| Formula | Space group | System | Theory | Volume [A^3/atom] |
|---|---|---|---|---|
| ordered In₀.₇₅Ga₀.₂₅Te₀.₂₅Se₀.₇₅ | P3m1 | - | PBE+D3(BJ) | 30 |
| Al4P2AsSb | P-42m | -3.6% uniaxial strain along [110] | DFT (r2SCAN) | 23 |